Calculated properties

ZrSi5C6 (P3m1) / PBE / calculated smallest direct gap: 0.944 eV
cubic BaTiO3 / PBE0 / calculated smallest direct gap: 3.994 eV; vs expt.: band gap 3.41 eV (thermal gap from high-temperature equilibrium conductivity (above 600 C), conductivity minimum vs PO2)
Cd7HgS8 (Cm), +2% equibiaxial strain in (010) / HSE06@PBE / calculated smallest direct gap: 1.716 eV
AlNbO4 (P-4m2), at 20 GPa / HSE06@PBE / calculated smallest direct gap: 4.511 eV
WMo3Se8 (P-6m2) / PBE / calculated smallest direct gap: 1.296 eV
corundum-type In2O3 / HSE06@PBE / calculated smallest direct gap: 2.458 eV; vs expt.: In2O3 (bixbyite, Ia-3): band gap 2.9 eV (direct)
sinoite (Si2N2O), +1% equibiaxial strain in (001) / HSE06@PBE / calculated smallest direct gap: 6.363 eV
LiBaGaP2 (I-4m2) / HSE06@PBE / calculated smallest direct gap: 1.139 eV
2H-AlP, under uniaxial strain of -2% in the [1-100] direction / GW (G0W0 from PBE) / calculated smallest direct gap: 3.333 eV; vs expt.: unstrained AlP (zincblende, F-43m): smallest direct gap 3.62 eV (298 K)
Sr2SnTiO6 (P4/mmm) / PW91 / calculated smallest direct gap: 2.309 eV
Ti2N2O (Cmc21), -1.5% uniaxial strain along [100] / HSEsol / calculated smallest direct gap: 3.243 eV
Ga2PAs (Cm), +0.8% uniaxial strain along [001] / HSE06@PBE / calculated smallest direct gap: 1.705 eV; vs expt.: GaP0.5As0.5 (alloy, F-43m): smallest direct gap 2.04 eV (polycrystal, 1e+17 carriers per cm³, 300 K, electroreflectance)
Al3InP4 (P-43m) / PBEsol / calculated smallest direct gap: 1.635 eV
Hf3N4 (I-43d) / r2SCAN+rVV10 / calculated smallest direct gap: 2.292 eV; vs expt.: Hf3N4 (cubic (c-Hf3N4), I-43d): band gap 1.8 eV
Zr2N2O (I4/mmm), under 4.5 GPa / HSE06@PBE / calculated smallest direct gap: 3.342 eV
CsRbHfF6 (P3m1), under uniaxial strain of +3% in the [11-20] direction, other dimensions fixed / HSE06@PBE / calculated smallest direct gap: 9.071 eV